First-principles data

Q: What does r2SCAN ΔSCF give for C on O's site next to C on O's site in α-Al2O3 (space group R-3c) (charge -2, atom: Al with 3 O at 1.83 to 1.92 Å and 2 C at 1.86 to 1.93 Å, 1.9 Å from the defect) (remark: such values missed their lab check, which had only other elements)?
A: The Al 2p core-level shift relative to the perfect crystal is -2.88 eV, the initial-state contribution to the Al 2p core-level shift relative to the perfect crystal is -2.51 eV and the core-hole screening component of the aluminum 2p XPS chemical shift vs. the defect-free crystal is -0.37 eV.